## Al diffusion along the Σ9 (114)[1-10] symmetric tilt grain boundary in fcc Cu
RPBE results
remark: the same calculation in r2SCAN missed its lab check; may depend on the cell's width
Em^[22-1] (Al interstitial/interstitialcy): 0.54 eV

## reaction Ir(hfac)(CO)2* + O* → Ir(CO)2* + CF3C(O)2CHC(CF3)O* on Ir(100), hfac: hexafluoroacetylacetonate
harmonic transition-state theory on rev-vdW-DF2 results
remark: this method missed its lab check on barriers; only an estimate, as no saddle converged
common logarithm of the rate constant of the forward reaction in s⁻¹ per site, at 200 °C and unit coverages: -3.8
common logarithm of the rate constant of the forward reaction in s⁻¹ per site, at 300 °C and unit coverages: -0.9
common logarithm of the rate constant of the forward reaction in s⁻¹ per site, at 400 °C and unit coverages: 1.2
log10 of the reverse rate constant in s⁻¹ at 300 °C, per site at unit coverages: -1.5

## 3R-molybdenum disulphide [R3m], Mo-site Pt (Pt_Mo)
hybrid DFT (HSE06) results
remark: spin-orbit coupling matters here, and is left out; less sure for a partly filled d or f shell
transition level ε(0/-1) measured from the VBM: 0.53 eV
transition level ε(0/-1) measured down from the CBM: 0.76 eV

## S vacancy with added O near the interface of amorphous HfO2 on monolayer MoS2, 1.5 Å inside the MoS2 monolayer, measured from interface 1
HSE06+D3(BJ) results
remark: one site in one model; shallow levels aren't counted
charge state stable throughout the bandgap of single-layer MoS2: 0.00 e

## a-SiO2 (1.4 free OH nm⁻²), etch step (*O)3Si(OH) + HF(g) + NH3(g) → (*O)3SiF + H2O(g) + NH3(g) (HF replacing OH, with NH3 as the proton's relay), initial d(Si-O) = 1.62, 1.63, 1.65, 1.66 Å at the reacting Si, 1.62 Å bond broken, cell area 1.45 nm²
HSE06-D3(BJ)//r2SCAN+rVV10 with a ωB97M-V cluster correction results
remark: r2SCAN+rVV10 missed its lab check on barriers; a lower path may exist; one patch of a glass that a learned potential made; one site of one small amorphous model; the surface is metastable, as it has a lower form
E_act (adsorbed reactants → TS): 0.64 eV
relative TS energy (separated reactants = 0): -0.70 eV
back-reaction barrier from an intermediate: 0.46 eV
ΔE_overall (maximum of later-state minus earlier-state energy, incl. desorption): 0.97 eV

## wurtzite GaN [P63mc], Mn on Ga's site next to interstitial F, charge +2, spin 1/2, about Cs symmetry
DD-PBE0 on HSE06 geometries results
remark: may be spin-contaminated
total spin population on the F atoms: -0.05 electrons
total spin population on the Ga atoms: 0.05 electrons
total spin population on the Mn atoms: 1.48 electrons
total spin population on the N atoms: -0.48 electrons

## reaction Sc(CH3)Cp2* → ScCp2* + CH3* on Al/Sc-terminated Al3Sc(111)
harmonic transition-state theory on rev-vdW-DF2 results
remark: this method missed its lab check on barriers
log10 of the reverse rate constant in s⁻¹ at 300 °C, per site at unit coverages: 9.2

## α-germanium, substitutional Y (Y_Ge), at the measured lattice, charge 0, spin 1/2, about C3v symmetry, nucleus: Ge with 3 Ge at 2.51 to 2.52 Å and 1 Y at 3.58 Å, with the most spin
hybrid DFT (HSE06) results
remark: this charge is never the stable one; probably depends on the cell's size; sensitive to the k-mesh; the isotropic part lacks core polarization
smallest-magnitude principal value of the ⁷³Ge hyperfine tensor: -216 MHz
⁷³Ge hyperfine principal value A2 (ordered by magnitude): -216 MHz
largest-magnitude principal value of the ⁷³Ge hyperfine tensor: -237 MHz

## Al (aluminum) [Fm-3m], C atom adsorption on the (111) surface, (332) vicinal, no reconstruction, B step close-packed with triangular microfacet, terrace 13.1 Å, θ = 1 C per 8.5 Å of step, step-bound C, Al coordination 1 (terrace), 1 (step edge), 2 (step foot)
DFT (PBEsol) results
remark: converged only to about 0.04 eV
work function change relative to the clean surface: -0.02 eV

## two-dimensional WSe2 monolayer, one impact of a neutral 15 eV Ar atom, incident normally, aim point 0.1 Å from the uppermost atom, Se, path passing top-level Se at 0.10 Å and W 1.7 Å below the top at 1.81 Å, slab at 0 K
r2SCAN molecular dynamics results
remark: not checked against measurements; one trajectory, not a mean
number of unhealed bond breaks in the slab: 0.00

## cubic yttria [Ia-3], Y-site Ni (Ni_Y), charge 0, spin 1/2, on the Y site with 6 O at a mean 2.28 Å, about Ci symmetry
hybrid DFT (HSE06) results
total spin population on the Ni atoms: 1.12 electrons
total spin population on the O atoms: -0.13 electrons
total spin population on the Y atoms: 0.01 electrons

## the aqueous equilibrium [Ce(H2O)8]³⁺ + C3H6NO2⁻ ⇌ [Ce(C3H6NO2)(H2O)6]²⁺ + 2 H2O, ligand, in any protonation state: β-alaninate
r2SCAN-D4/SMD//B3LYP-D4 with no outer waters results
remark: the same calculation in ωB97M-V/SMD missed its lab check; the method's mean absolute error on like measurements is 10.1 log units; Ce's f orbital was held fixed, which can move it by several kJ/mol
log10 of the association constant at 25 °C: 10.7